First-principles data

PBEsol on r2SCAN+rVV10 geometries gives a free-standing (101) slab of polar orthorhombic (Pca21) ZrO2 with 4 cation layers (c-axis polarization, per 37 Å² cell: 1 extra OH⁻ on the positive side, 1 extra H⁺ on the negative side) (remark: not checked against measurements) a specific surface energy (mean of both faces, relative to the crystal and free H2O at 0 K) of 1.12 J/m^2, an excess energy over the bulk monoclinic (P21/c) polymorph and free H2O molecules at 0 K of 700.6 meV per cation, an E(parent bulk) − E(monoclinic P21/c bulk) of 52.3 meV per cation and an energy of reaction of the pristine film with H2O, per charge pair formed on its faces (negative if exothermic) of -2.308 eV.
r2SCAN on r2SCAN+rVV10 geometries gives a free-standing (010) film of 4 cation layers cut from polar orthorhombic (Pmn21) HfO2 (indexed on a 3.4 × 5.1 × 3.8 Å cell, bare) (remark: not checked against measurements) a specific surface energy (mean of both faces) of 1.03 J/m^2, a relative energy with the bulk monoclinic (P21/c) phase set to zero of 539.4 meV per cation, an E(parent bulk) − E(monoclinic P21/c bulk) of 125.0 meV per cation and a magnitude of the vacuum-level step across the film of 0.00 eV.
one-shot HSE06 on r2SCAN+rVV10 orbitals and geometries gives an unsupported 8-cation-layer Hf0.5Zr0.5O2 (-111) slab cleaved from the monoclinic P21/c phase (ordering: alternating Hf/Zr planes, surface substitution: O → 2 F, substitutions per face per cell: 4, cell area: 44 Å²) (remark: not checked against measurements) a specific surface energy (mean of both faces, relative to the crystal and free HF and H2O at 0 K) of -0.95 J/m^2, an energy with respect to the bulk monoclinic (P21/c) phase and isolated HF and H2O molecules at 0 K of -163.6 meV per cation, a ΔE per O → 2 F exchange vs. the bare slab (HF in, H2O out, negative if favorable) of -1.395 eV and a change in ionization potential relative to the bare film (from the bulk VBM, averaged over both surfaces) of 2.55 eV.
PBEsol on r2SCAN+rVV10 geometries predicts that a free-standing (10-10) film of 8 cation layers cut from wurtzite (P63mc) ZnO (bare) (remark: not checked against measurements) has a specific surface energy (mean of both faces) of 1.00 J/m^2, an energy referenced to the bulk hexagonal wurtzite (P63mc) crystal of 130.8 meV per cation and a magnitude of the vacuum-level step across the film of 0.00 eV.
In the lab, Al (Fm-3m) shows a mean surface energy of 1.14 J/m² (at 23-32% of melting temperature, possibly oxidized surface, void annealing). RPBE on rescaled PBEsol geometries gives a (465)-oriented surface of Al [No. 225] (unreconstructed (111) vicinal) (remark: not checked against measurements) a specific surface energy of 0.82 J/m^2.
HSE06 on r2SCAN+rVV10 geometries predicts that an unsupported ultrathin film of rutile-phase TiO2 (P42/mnm) consisting of 6 cation planes parallel to (101) (-2% in-plane biaxial strain, unpassivated) (remark: not checked against measurements) has a specific surface energy (mean of both faces, relative to the equally strained crystal) of 1.15 J/m^2 and a magnitude of the vacuum-level step across the film of 0.00 eV.
r2SCAN on r2SCAN+rVV10 geometries gives a freestanding Ga2O3 membrane with (-201) faces and 6 cation layers, taken from the β polymorph (C2/m) (planes indexed in a 12.2 × 3.0 × 5.8 Å lattice, (2×1) surface mesh, loading of 2 H2O/45 Å² on each face) (remark: the same calculation in r2SCAN+rVV10 missed its lab check) a specific surface energy (mean of both faces, relative to the crystal and free H2O at 0 K) of -0.01 J/m^2 and an E_ads per H2O on the clean slab (negative if exothermic) of -1.527 eV.
Experiment gives Mo (Im-3m) a mean surface energy of 1.96 J/m² (solid at melting point). RPBE on rescaled PBEsol geometries gives a (210)-oriented surface of Mo [No. 229] (unreconstructed (110) vicinal) (remark: not checked against measurements) a specific surface energy of 2.94 J/m^2.